{"formula": "K₂MgH₄", "sg": "I4/mmm", "xc": "HSE06", "computed band gap [eV]": 4.56}
{"formula": "CsGaOBr₂", "sg": "Pbcm", "xc": "r²SCAN", "magnetic moment [μB per atom]": 0.00}